Simulation summary

formula & symmetry & case & theory & remark & result & experimental value \\
\hline
Ti$_{2}$VMo$_{2}$ intermetallic & R$\bar{3}$m & - & r²SCAN & - & volumetric mass density 7.29 g/cm^3; decomposition energy ΔE$_{d}$ (compound minus competing phases) 40 meV per atom; cohesive energy E$_{c}$ 5.11 eV/atom; electronic density of states at the Fermi level N(E$_{F}$) 1.10 per eV per atom & - \\
Nb$_{7}$Mo$_{5}$ intermetallic & Cmmm & - & r²SCAN & - & E$_{f}$ -0.08 eV/atom & - \\
erbium oxyorthosilicate (Er$_{2}$SiO$_{5}$) & P2$_{1}$/c & - & r²SCAN & - & max. principal κ$_{L}$ (300 K, BTE, r2SCAN) 3.25 W/m-K & - \\
Sc$_{3}$NS$_{3}$ & Pnma & - & HSE & - & volume per atom 17.6 Å3/atom & - \\
titanium nitride Ti$_{8}$N$_{5}$ & R$\bar{3}$m & - & r²SCAN & - & volume per atom 11.5 Å3/atom & - \\
Ga$_{3}$CuP$_{2}$Se$_{2}$ & Fmm2 & temperature: 300 & Boltzmann equation in r2SCAN & - & average κ$_{L}$ at room temperature (BTE, r2SCAN) 13.45 W/m-K; κ$_{lat}$ along the lowest-conductivity axis (T = 300 K, BTE, r²SCAN) 11.81 W/m-K; highest-to-lowest directional ratio of lattice thermal conductivity κ$_{l}$ at room temperature obtained by solving the BTE with r2SCAN force constants 1.29; average relative linewidth ⟨Γ/ω⟩ at room temperature from the r2SCAN phonon Boltzmann equation 0.90 %; Wigner coherence term as a fraction of the total lattice thermal conductivity at room temperature (r2SCAN, Boltzmann transport) 1.00 % & - \\
terbium iron silicide TbFeSi & P4/nmm & - & r²SCAN & 4f moments left out & net magnetization 0.00 μB/atom & saturation moment per atom 1.37 μB (PbFCl type) \\
La$_{3}$CoZn intermetallic & C2/m & - & r2SCAN+rVV10 & - & bulk modulus B$_{0}$ 42 GPa & - \\